Computed values

* O vacancy near the a-Al₂O₃/c-In₂O₃(001) (bixbyite) interface, at a depth of 1.9 Å in amorphous Al₂O₃ from interface 1: TASK (remark: one site in one model; shallow levels aren't counted; includes a wider rearrangement of the stack; a lower structure may be missing) stable charge across the gap of bixbyite In2O3 2 e